First-principles data

crystal, functional, remark, r(Ir···C) of the scissile bond in the transition structure [Å], "imaginary frequency of the transition state (magnitude, rigid slab) [1/cm]", net Bader charge of the adsorbate at the transition state [e], zero-point energy contribution to the forward activation barrier [eV]
reaction Ir(MeCp)* → Ir* + (MeCp)* on Ir(111), rev-vdW-DF2, DFT didn't follow the whole path, 2.42, 42, -0.20, -0.08